Simulation summary

Calculations on KAs2Se4 [P-1] with r2SCAN+rVV10 shifted to the HSE06 gap yield a calculated E_onset − Eg of 0.38 eV, a direct-transition absorption onset at α = 10 × 10⁴ cm⁻¹ of 2.30 eV, a 589 nm absorption coefficient due to k-conserving transitions of 0.00 per μm and a η_max of an ideal 0.5 μm thick solar cell (direct transitions only) of 15.2 %.